First-principles data

## zinc-blende MnTe, -0.75% biaxial strain in the (111) plane
LDA results
density of states within about 0.2 eV of the Fermi level: 0.876 states/eV per atom
mean Fermi velocity: 2.932 10⁵ m/s
spin polarisation near the Fermi level: -40.43 %
largest spin moment on one atom: 3.928 μB
magnetocrystalline anisotropy (positive for an easy axis): 0.051 meV/atom
magnetocrystalline anisotropy per volume (positive for an easy axis): 0.296 MJ/m³
experimental value: unstrained MnTe (NiAs type, P63/mmc): ordered moment 5 μB (for Mn)

## SiAsS3 (space group #12)
r²SCAN+rVV10 results
mean electron mass: 0.70 electron masses

## tungsten molybdenum selenide (WMo2Se6) (space group #187), -1.5% biaxial strain in the (0001) plane
rev-vdW-DF2 results
mean electron mass: 0.52 electron masses

## tungsten molybdenum silicide (WMo4Si3) (space group #140)
BEEF-vdW results
density of states within about 0.4 eV of the Fermi level: 0.676 states/eV per atom

## magnesium mercury telluride (MgHg5Te6) (space group #156)
SevenNet-0 (machine-learned potential) results
energy of formation: -0.30 eV per atom

## Pt-Ni compound PtNi (space group #166), spins alternating (0001) planes
PBEsol results
computed band gap: 0.00 eV
experimental value: Pt0.5Ni0.5 (alloy, disordered fcc, Fm-3m): band gap 0 eV (a metal, no gap)

## delafossite YCuO2 (space group R-3m), -1.2% biaxial strain in the (10-10) plane
PET-OMAD-S (machine-learned potential) results
energy relative to the unstrained cell: 3.718 meV/atom
mean in-plane stress, positive in tension: -3.302 GPa

## tungsten phosphide (W2P3) (space group #12), on the lattice of W2As3
EV93 results
density of states within about 0.2 eV of the Fermi level: 0.422 states/eV per atom

## Mn-Al-Zn compound Mn2AlZn (space group #123)
PBEsol results
remark: without LO-TO splitting
top optical phonon: 333 cm⁻¹

## gadolinium cobalt germanide (GdCoGe3) (space group #65)
r²SCAN results
volume: 18.1 Å³ per atom

## ordered TaSe0.75S1.25 (space group #8), Cm order with 50% unlike pairs
rev-vdW-DF2 results
computed band gap: 0.00 eV

## Ge2As2Te5 (space group P-3m1), +1.5% uniaxial strain along [0001]
B3LYP results
computed band gap: 1.09 eV

## ordered Na0.5Li0.5NbS2 (space group #164)
HSE06 results
computed band gap: 1.09 eV

## strontium copper manganese germanide (SrCuMnGe2) (space group #22), I-4m2 order
vdW-DF2 results
density of states within about 0.4 eV of the Fermi level: 0.562 states/eV per atom
spin polarisation near the Fermi level: -4.95 %
largest spin moment on one atom: 2.928 μB

## ordered CdSn0.5Ge0.5AsSb (space group #1)
AM05 results
remark: doubtful: it includes the strain energy of another functional's geometry
energy of formation: -0.02 eV per atom

## Pt-Pd-Zn compound Pt5PdZn4 (space group #123)
MACE-MPA-0 (machine-learned potential) results
energy of formation: -0.47 eV per atom